Simulation summary

Compound  Space group  Case  Method  Substitution energy [eV]
Cs2MnSnTe4  No. 2  substitutional Fe impurity at the Mn site, 1 of 4 replaced  DFT (r2SCAN)  1.34
orthorhombic tungsten diphosphide  -  substitutional S impurity at the P site (4-fold site), 1 of 24 replaced  DFT (PBEsol)  0.30